crystal  space group  system  functional  result
spinel MnRh2O4  -  -  r2SCAN+U+rVV10  bulk modulus 195 GPa
Ca7Ir16NbO48  C2/m  (011) slab  r²SCAN  surface energy 1.0 J/m2